Computed values

Compound & Case & Theory & Remark & Initial-state O 1s binding-energy shift (relative to its element's mean in the defect-free film) [eV] & Initial-state O 1s binding-energy shift (relative to the same atom without the defect) [eV] \\
\hline
InGaZnO$_4$ (amorphous, low density, 5.24 g/cm³) & O atom (bonded to 2 Ga and 1 Zn; 2.97 Å from the defect) at an O vacancy holding one H (charge +1; as H on metal; the missing O was bonded to 2 In and 2 Zn; nearest metals In at 2.0 Å, Zn at 2.2 Å, In at 2.2 Å, Zn at 2.3 Å and Ga at 3.4 Å) & r2SCAN meta-GGA & not checked against measurements; a learned potential made the glass; without the cell's charged background, about 0.2 eV higher per unit of positive charge; with the core hole its sign may differ & -0.38 & 0.23 \\